Calculated properties

Calculations on interstitial P in 3C-SiC (F-43m) (charge +1) with GGA-PBEsol (remark: from a small supercell, whose images affect the defect strongly) yield a d(P–Si) for the 4th nearest Si atom of 2.30 Å and a P–Si stretching force constant for the 4th nearest Si atom of 6.3 eV/Å².